Simulation summary

Compound  Case  Theory  Remark  Result
F_i in amorphous InGaZnO4  at a site where it rests at charge -1 as a fluoride ion, with F bonded to In at 2.08 Å, In at 2.15 Å, Fermi level at the conduction band minimum, against ½F2  HSE06 (relaxed in HSE06)  a learned potential made the glass; not checked against measurements; one site in one model  formation energy (charge -1) -2.91 eV
CH2C(CH2)CO on Ru(0001)  -  RPBE//rev-vdW-DF2  the same calculation in rev-vdW-DF2 missed its lab check  formation energy (against CH4(g), H2O(g) and H2(g)) 5.21 eV
CH3C adsorbed on Si-terminated IrSi(011) (axes b < a < c)  -  rev-vdW-DF2  this method missed its lab check  formation energy (against CH4(g) and H2(g)) 2.14 eV
Ti(CH2) adsorbed at the Al-terminated γ-TiAl(110) surface  -  optB88-vdW//rev-vdW-DF2  the same calculation in rev-vdW-DF2 missed its lab check  formation energy (against Ti(s), CH4(g) and H2(g)) 0.74 eV
cyclo-C(CH2CH3)(O)CHCHCHCH adsorption structure on Rh(211)  -  rev-vdW-DF2  this method missed its lab check  formation energy (against CH4(g), H2O(g) and H2(g)) 5.47 eV
COOH on the Al/Sc-terminated (111) surface of Al3Sc  -  rev-vdW-DF2  this method missed its lab check  formation energy (against H2O(g), CH4(g) and H2(g)) 1.18 eV
interstitial O in amorphous In-Ga-Zn oxide (In:Ga:Zn = 1:3:2)  at a site where it rests at charge 0 as a peroxide ion, with O bonded to Ga at 1.87 Å, Zn at 2.03 Å, and O bonded to Zn at 2.13 Å, In at 2.20 Å, Fermi level at the conduction band minimum, against ½O2  r2SCAN  a learned potential made the glass; not checked against measurements, and a related check on crystals missed; one site in one model; includes a lasting rearrangement of the glass  formation energy (charge 0) 0.69 eV
one added water molecule (whole or as two hydroxyls) in amorphous In-Zn oxide (In:Zn = 1:1)  mean over sites beside voids, Fermi level at the conduction band minimum, against water vapour  HSE06 (relaxed in HSE06)  a learned potential made the glass; not checked against measurements, and a related check on crystals missed; without dispersion  formation energy (charge 0, as two hydroxyls) -0.88 eV; formation energy (charge 0, as a whole molecule) -0.22 eV
CH3C(C)CH3 adsorbed on Si-terminated TaSi2(10-12)  -  rev-vdW-DF2  this method missed its lab check  formation energy (against CH4(g) and H2(g)) 2.88 eV
Mo((CH3)3CN) adsorbed on Mo(110) precovered with 10.7 O per nm²  1.12 nm² cell  rev-vdW-DF2  this method missed its lab check on clean surfaces; the layer rearranges into a higher form than its reference, and a lower one may exist; the layer has a lower arrangement that the search missed  formation energy (against Mo(s), CH4(g), NH3(g) and H2(g)) 3.01 eV
BNB on Ir(111)  -  r²SCAN+rVV10//rev-vdW-DF2  the same calculation in rev-vdW-DF2 missed its lab check  formation energy (against BH3(g), NH3(g) and H2(g)) -3.09 eV
CHCHCHC on W(110)  -  r²SCAN+rVV10//rev-vdW-DF2  the same calculation in rev-vdW-DF2 missed its lab check  formation energy (against CH4(g) and H2(g)) 2.39 eV
CHC adsorbed on N-terminated ε-TaN(10-11)  -  rev-vdW-DF2  this method missed its lab check  formation energy (against CH4(g) and H2(g)) 1.87 eV
F_i near the a-HfO2/a-InGa3Zn2O8 interface  0.1 Å into the amorphous HfO2 from interface 1, bonded to 1 Hf + 1 Zn at charge +1, bonded to 2 Hf + 1 Zn at charge -1, Fermi level at the VBM of amorphous InGa3Zn2O8, against F2 molecules  r2SCAN  one site in one model; not checked against measurements  formation energy (charge -1) -0.68 eV
F_i in amorphous Ga2O3  at a site where it rests at charge -1 as a fluoride ion, with F bonded to Ga at 1.95 Å, Ga at 2.00 Å, Fermi level at the conduction band minimum, against ½F2  HSE06 (relaxed in HSE06)  a learned potential made the glass; not checked against measurements; one site in one model; includes a lasting rearrangement of the glass  formation energy (charge -1) -3.54 eV
COOH adsorbate on the silicon-terminated (112) face of tetragonal-phase MoSi2  -  optB88-vdW//rev-vdW-DF2  the same calculation in rev-vdW-DF2 missed its lab check  formation energy (against H2O(g), CH4(g) and H2(g)) 1.39 eV
SiH2F adsorbed on Si-terminated MnP-type RhSi(011) (axes b < a < c)  -  optB88-vdW//rev-vdW-DF2  the same calculation in rev-vdW-DF2 missed its lab check; some starts fell apart, so it may be short-lived  formation energy (against HF(g), SiH4(g) and H2(g)) -2.29 eV
SiFI2 adsorbed on Si-terminated Mo3Si(110)  -  r²SCAN+rVV10//rev-vdW-DF2  the same calculation in rev-vdW-DF2 missed its lab check  formation energy (against HF(g), SiH4(g), HI(g) and H2(g)) -4.66 eV
CCCHCCHO on Cu(111)  -  rev-vdW-DF2  this method missed its lab check  formation energy (against CH4(g), H2O(g) and H2(g)) 8.55 eV
Si2 adsorbed on Al/Ni-terminated NiAl(110)  -  RPBE//rev-vdW-DF2  the same calculation in rev-vdW-DF2 missed its lab check  formation energy (against SiH4(g) and H2(g)) 0.25 eV
SiClF2/RuSi(110) (CsCl-type, Ru/Si-terminated)  -  optB88-vdW//rev-vdW-DF2  the same calculation in rev-vdW-DF2 missed its lab check  formation energy (against HF(g), SiH4(g), HCl(g) and H2(g)) -4.78 eV
Ti(CH3)Cp adsorbed on Si-terminated TiSi(210) (axes b < c < a)  -  RPBE//rev-vdW-DF2  the same calculation in rev-vdW-DF2 missed its lab check  formation energy (against Ti(s), CH4(g) and H2(g)) 5.80 eV
As on Ga's site near the interface of Al2O3 on As-terminated In0.5Ga0.5As(001)  8.4 Å into the In0.5Ga0.5As from interface 2, the lower As-terminated (001) face of In0.5Ga0.5As against Al2O3, at a site bonded to 4 As, Fermi level at the VBM of In0.5Ga0.5As, against grey As and α-Ga  HISS  one site in one model; a hybrid's energy for a metal is a doubtful reference; not checked against measurements  formation energy (charge +2) 1.51 eV; formation energy (charge +1) 1.85 eV; formation energy (charge 0) 2.50 eV
one F atom replacing one O atom in amorphous In-Ga-Zn oxide (In:Ga:Zn atomic ratio 3:1:1)  at an O site originally bonded to Zn at 1.91 Å, Zn at 1.94 Å, In at 2.10 Å, Fermi level at the conduction band minimum, against ½F2 and ½O2  DD-PBE0  a learned potential made the glass; not checked against measurements; one site in one model; may include the glass's own relaxation  formation energy (charge +1) -1.00 eV